{"compound": "O at the [1-100](11-21) STGB in hcp Ti (tilt axis [1-100], boundary plane (11-21))", "system": "most energetically favourable interstice, solute density of one atom per 0.74 nm²", "method": "DFT-r2SCAN", "remark": "this method missed its lab check", "segregation energy relative to an interstitial site in bulk Ti (negative = favorable segregation) [eV]": 0.02}